{"compound": "clean monoclinic HfO2(-111) slab", "system": "surface Hf atom (bonded to 6 O, and to F of the adsorbate; 1.6 Å below the adsorbate-free surface's top heavy atom; one of 3 alike) beside the adsorbed product of the step WF5* → WF4* + F* (earlier: WF6 dissociates at its bond to F), surface coverage 0.76 nm⁻²", "method": "r²SCAN ΔSCF on r²SCAN+rVV10 geometries", "remark": "its lab check passed, but had no case like this; the product may have lower forms; less sure for a transition metal in a compound", "Hf 4f7/2 CLS relative to the substrate component [eV]": 0.23, "initial-state component of the Hf 4f7/2 binding energy shift with respect to the substrate line [eV]": 0.09, "final-state contribution to the Hf 4f7/2 core-level shift relative to the substrate peak [eV]": 0.14}